Simulation summary

Calculations on TlAgHg2Si2O2F12 (P1, No. 1) with r²SCAN yield a mass density of 7.00 g/cc, an energy above the convex hull of competing phases of 38 meV atom⁻¹ and an E_coh of 3.87 eV/atom.
With r²SCAN, we obtain for Bi3RhZrIr3O14 (C2, No. 5) (remark: the magnetic order is undecided) a maximum magnetic moment on an individual atom of 0.07 Bohr magnetons, a μ_0M_s of 0.02 T, a magnitude of the spin polarisation P at the Fermi energy of 10 % and an energy advantage of parallel spin alignment over the best alternative arrangement of 1 meV per magnetic atom.
Calculations on ZnRh2SiS6 (Cm, No. 8) with r2SCAN+rVV10 yield a net spin moment of 0.00 Bohr magnetons per atom.
Calculations on ordered Cr2Se0.5S2.5 (C2, No. 5) with r2SCAN+rVV10 yield an elastic shear modulus of 62 GPa and an elastic modulus (E) of 155 GPa.
Calculations on Co4Fe8V3O18(PO4)3 (C2) with r2SCAN+U yield a mass density of 4.20 g/cc.
With r²SCAN, we obtain for titanium silicide (Ti5Si4) (Pnma, No. 62) a cell volume per atom of 15.1 Å^3/atom.
With r²SCAN, we obtain for SmPd3Al9 (R32) a formation energy per atom of -0.67 eV/atom.
With r²SCAN, we obtain for Ta2MoO7 (P21/c) a cell volume per atom of 11.7 Å^3/atom.
With r2SCAN+rVV10, we obtain for potassium copper titanium oxide (K2CuTiO4) (P-4n2, No. 118) a mass density of 3.26 g/cc, an energy above the convex hull of competing phases of 131 meV atom⁻¹ and an E_coh of 4.87 eV/atom.
Calculations on an ordered AuGa1.5Al0.5(210) slab (C222_1, No. 20) with r²SCAN yield a vacuum work function of 4.59 eV.
With r²SCAN, we obtain for tantalum copper silicide (TaCuSi) (Pnma, No. 62) a formation energy per atom of -0.42 eV/atom.
When NaFeO2 (R-3m) is measured, the formation enthalpy is -698 kJ/mol, or -1.81 eV/atom (trigonal, 298 K). Calculations on O3-type NaFeO2 with r2SCAN+U+rVV10 yield a formation energy per atom of -1.80 eV/atom.
Calculations on ZnNiSb2O5 (P1, No. 1) with r2SCAN+U+rVV10 yield a cell volume per atom of 13.9 Å^3/atom.
With the RPA on formation and cohesion (on r2SCAN's orbitals), we obtain for indium molybdenum fluoride (InMo3F12) (R-3, No. 148) (remark: from fcc In) a random-phase-approximation (RPA) formation energy of -2.42 eV/atom.
With r²SCAN, we obtain for sodium molybdenum rhenium oxide (NaMoRe2O6) (P-1, No. 2) a mass density of 7.62 g/cc, an energy above the convex hull of competing phases of 57 meV atom⁻¹ and an E_coh of 5.67 eV/atom.
With r²SCAN, we obtain for nickel silicide (Ni4Si3) (Pnma, No. 62) a formation energy per atom of -0.38 eV/atom.